DFT results

| compound | case | method | remark | result |
|---|---|---|---|---|
| Si–N bond-breaking reaction of the SiCN model cluster Si(CH3)3-NHSiH3 with HO2⁻ (O–O bond retained) in water | explicit solvation by 3 extra waters, 1 molar etchant, direct channel, not via an adduct | LC-ωPBE-D3(BJ)/SMD//B3LYP-D4 | this method missed its lab check; ωB97M-V's Si-N barriers are far below those from measured etch rates | Gibbs energy barrier at 25 °C (largest rise from the reactants or any minimum reached first) 87.6 kJ/mol; log10 of the Eyring rate per bond in s⁻¹ (25 °C, 1 mol/L of etchant) -2.5 |
| breaking of the Zn-S bond in a cluster model of ZnS, Zn(OH)(H2O)2-SH, on reaction with H3PO4 in the aqueous phase | 3 addl. explicit H2O, 1 M etchant, alt. path (not lowest found), ligand association at the metal first | LC-ωPBE-D3(BJ)/SMD//B3LYP-D4 | this method missed its lab check; the metal has fewer neighbors than in many solids, so may react far more easily than its film; the metal may hold too few waters; ωB97M-V's barriers on metals are below measured ones | Gibbs energy barrier at 25 °C (largest rise from the reactants or any minimum reached first) 59.4 kJ/mol |
| oxidation of the Ge-Ge bond in the Ge(OH)3-GeH3 cluster (a model for germanium) by CH3C(O)OOH in the presence of HF in aqueous medium | 3 additional explicit water molecules, 1 M preassociated etchant, stepwise oxidation | PBE0-D3(BJ)/SMD//B3LYP-D4 | this method missed its lab check; ωB97M-V's barriers for Ge and SiGe are far above those from measured etch rates | Gibbs energy barrier at 25 °C (largest rise from the reactants or any minimum reached first) 87.0 kJ/mol; log10 of the Eyring rate per bond in s⁻¹ (25 °C, 1 mol/L of preassociated etchant) -2.4 |
| the aqueous cleavage of the Zr-O bond of Zr(OH)3-OZr(OH)3 (a cluster model of ZrO2) by HF2⁻ | 6 further explicit waters, etchant at 1 mol/L, an alternative to the lowest path found, a path on which the metal first binds the new group | ωB97M-V/C-PCM//B3LYP-D4 | this method missed its lab check; the metal has fewer neighbors than in many solids, so may react far more easily than its film; the metal may hold too few waters; ωB97M-V's barriers on metals are below measured ones; forms with a further bridge, which can be much lower, were left out | Gibbs energy barrier at 25 °C (largest rise from the reactants or any minimum reached first) 54.6 kJ/mol |